With r2SCAN + T-matrix and Boltzmann transport, we obtain for a substitutional S impurity at the O site (S_O) in ZnInGaO4 (R3m, No. 160) (ordered configuration, O site (1 Ga, 3 Zn neighbors), charge state q = 0, n_def = 1 × 10²⁰ cm⁻³, direction-averaged) (remark: this method missed its lab check; the real, disordered material conducts heat much less well) a κ_lat at 300 K with boundary scattering (L = 20 nm) of 5.20 W/(m·K), a κ_lat at 300 K with boundary scattering (L = 100 nm) of 8.87 W/(m·K) and a κ_lat at 300 K with boundary scattering (L = 1000 nm) of 15.0 W/(m·K).

Calculations on a C atom (in C7H11Ru; bonded to 3 C and Ru; one of 2 alike) of the adsorbed product of the step O-H* + Ru(EtCp)(dmpd) → O-Ru(dmpd)* + EtCpH (dmpd = 2,4-dimethylpentadienyl) on α-cristobalite SiO2(101) with 4.9 single silanols per nm² (coverage 0.61 per nm²) with r2SCAN ΔSCF on r2SCAN+rVV10 geometries (remark: not checked against measurements; the product may have lower forms) yield a core-level C 1s binding-energy shift (relative to C bonded to 3 C and Ru in gaseous Ru(EtCp)(dmpd), 1.42, 1.43, 1.50 and 2.23 Å from its heavy neighbours) of 0.54 eV, an initial-state part of the C 1s shift (relative to C bonded to 3 C and Ru in gaseous Ru(EtCp)(dmpd), 1.42, 1.43, 1.50 and 2.23 Å from its heavy neighbours) of 0.92 eV and a final-state (screening) part of the C 1s shift (relative to C bonded to 3 C and Ru in gaseous Ru(EtCp)(dmpd), 1.42, 1.43, 1.50 and 2.23 Å from its heavy neighbours) of -0.38 eV.